formula & symmetry & case & theory & result \\
\hline
trigonal Al$_{3}$CuAg$_{2}$ & #156 & neutral Cu-on-Al antisite (next to 3 Ag and 9 Al), 24-atom supercell & DFT (PBE) & density of states within about 0.4 eV of the Fermi energy 0.321 states/eV per atom \\
KHS & P21/m & (010) surface, 4.9 Å film & MACE-MPA-0 (machine-learned potential) & surface energy γ 0.24 J m-2 \\